First-principles data

- HfAl2O5 (Cmcm), P_i: the study of a defect (r²SCAN, against HSE06's band edges) defect formation energy at mid-gap under the most favorable growth conditions 0.87 eV, interstitial formation energy at mid-gap (elemental reference) 0.87 eV
- PrGeSi (001) (Imma): r2SCAN ΔE_ads of undissociated H2 at the r²SCAN level -0.13 eV
- K3I2Br (P-3m1): TDDFT on the F centre (PBE0, in an embedded cluster) mean F-band absorption energy E_abs from time-dependent DFT 2.09 eV, photon energy hν of the lowest F-centre band component (TDDFT) 1.95 eV, splitting of the F-center band components at the TD-DFT level 0.22 eV
- TiZr15Lu16O56 (Cm): HSE06 calculated electronic band gap 5.83 eV